Computed values

[r2SCAN+rVV10] unsupported (10-10) nanosheet of 6 cation layers taken from the wurtzite polymorph of AlN (P6_3mc), 3×2 cell, bare, doped with 1 Sc for Al per 92 Å² cell, dopants in the second cation layer (remark: not checked against measurements): average bond-vector distortion on doping, cation layer 1 counted from the dopant side = 0.06 Å, average bond-vector distortion on doping, cation layer 2 counted from the dopant side = 0.05 Å, average bond-vector distortion on doping, cation layer 3 counted from the dopant side = 0.02 Å, average bond-vector distortion on doping, cation layer 4 counted from the dopant side = 0.00 Å, average bond-vector distortion on doping, cation layer 5 counted from the dopant side = 0.00 Å, average bond-vector distortion on doping, cation layer 6 counted from the dopant side = 0.00 Å
[HSE06 ΔSCF on r2SCAN geometries] wurtzite gallium nitride (P6_3mc, hexagonal), beryllium atom occupying a gallium lattice site adjacent to a beryllium interstitial (Be_Ga–Be_i), charge +1, atom: Be with 3 N at 1.59 to 1.77 Å and 1 Be at 1.90 Å, part of the defect (remark: such values missed their lab check, which had only other elements): Be 1s core-level binding energy shift relative to substitutional Be on the Ga site in charge state -1 = 1.60 eV
[ωB97M-V//r2SCAN+rVV10] α-cristobalite SiO2(101) with 4.9 F per nm², ligand transfer F* + SiF2Cl2 → Cl* + SiF3Cl, which hands Cl to a top Si atom (originally bonded to 3 O and 1 F), 1.63 nm² cell (remark: not checked against measurements): adsorption energy E_ads prior to reaction, with negative values for exothermic adsorption = -0.36 eV, energy change of reaction, separated reactants to products after desorption = -0.04 eV, E(adsorbed products) − E(separated reactants) = -0.23 eV, desorption energy (E_des) of the gas-phase product = 0.19 eV
[r2SCAN-D4//ωB97X-D3(BJ)] gas-phase protolysis Mo(N(CH3)2)4 + (CH3)3CNH2 → Mo((CH3)3CNH)(N(CH3)2)3 + HN(CH3)2 (remark: the same calculation in ωB97M-V missed its lab check on transition metals' reaction enthalpies): enthalpy change of the reaction at 298 K = 6.2 kJ mol⁻¹
[transition-state theory on r2SCAN+rVV10] silicon-rich hydrogenated amorphous silicon nitride (SiN:H) with 13% H (modelled as Si52N56H16), reaction Si-Si + NH3 → Si-NH2 + H-Si of one molecule with one Si-Si bond, at one 2.37 Å bond picked for a low product, with the attacked Si bonded to 3 N and 1 Si, and the leaving Si to 3 N and 1 Si at angles of 98°, 98° and 117° to the bond (remark: not checked against measurements; the glass is a bond-switching model; other bonds change too; may be several orders of magnitude too high; no tunnelling or back reaction): log₁₀ of the pseudo-first-order rate constant per bond in s⁻¹, in equilibrium with gas at 1 bar and 25 °C = -47.1
[PBEsol on rescaled r2SCAN geometries] cubic OsSi (osmium monosilicide) (Pm-3m, cubic), freestanding 2.29-nm-thick (110)-oriented thin film, 11 atomic layers (remark: not checked against measurements): per-atom excess energy E_exc vs. bulk (0 K) = 0.143 eV per atom, excess energy normalized by the nominal surface area at 0 K = 2.06 J m-2
[r2SCAN+rVV10] β-Si3N4(0001) with 6.0 NH2 and 6.0 NH per nm², reaction Al-N-H* + Ti(NMe2)4 → Al-N-Ti(NMe2)3* + HNMe2 (next cycle's ligand exchange; following N-H* + AlMe3 → N-AlMe2* + CH4 and then N-AlMe2* + NH3 → N-AlMe(NH2)* + CH4 and then N-AlMe(NH2)* + NH3 → N-Al(NH2)2* + CH4; the grafted Al is bonded to one N and two NH2 of the surface), 1.50 nm² cell (remark: not checked against measurements): binding energy of the reactant to the surface (negative if bound) = -0.89 eV, final-state energy with the by-product desorbed, referenced to the isolated reactants = -0.48 eV, energy change on going from infinitely separated reactants to surface-bound products, before any desorb = -0.79 eV, desorption energy E_des of the gaseous product = 0.31 eV
[RPBE//r2SCAN+rVV10] otherwise H-covered Si(001) with a (2×1) reconstruction, reaction SnH2* → Sn* + H2(g) (elimination from an adsorbed fragment; the group's H leaves with one of its own H atoms) bridging the two atoms of one dimer (Si and Si), 2.36 nm² cell (remark: not checked against measurements): energy of reaction to the separated products = -0.01 eV
[ωB97M-V//ωB97X-D3(BJ)] gaseous Ni(SiHCl2)Cl: lowest-energy spin multiplicity = 1
[PBEsol on HSE06 geometries] wurtzite aluminum nitride (P6_3mc, hexagonal), hafnium atom occupying an aluminum lattice site adjacent to an aluminum-site vacancy (HfAl–VAl), charge 0, spin 1, about Cs symmetry, nucleus: Hf with 5 N at 1.95 to 2.60 Å, part of the defect, 4.3 Å from the atom with the most spin: net spin within the atom's Voronoi cell = 0.010 electrons
[rev-vdW-DF2] reaction Hf(MeCp)2(NH3)* → Hf(MeCp)2* + NH3* on Hf/N-terminated HfN(100) (remark: this method missed its lab check; no saddle, as the path falls straight to the products): barrier along the proposed path, relative to the adsorbed reactant = 0.07 eV
[TASK on r2SCAN+rVV10 geometries] wurtzite Al0.67Sc0.33N(0001) film sandwiched between two Mo(110) electrodes under short-circuit boundary conditions, 8 cation planes thick, ordered alloy with zigzag chains of the rarer cation, bcc Mo strained to fit the film, abrupt single-domain model, with 1 N removed and 1 O added for each outermost cation at its top interface, polarized toward the top interface (remark: the same calculation in HSE06 missed its lab check): Schottky barrier for electrons Φ_Bn (P away from the contact) = 1.19 eV, electron SBH at the interface on the head side of the polarization vector = 1.20 eV, Schottky barrier for holes Φ_Bp (P away from the contact) = 2.65 eV, p-type SBH (polarization into the interface) = 2.64 eV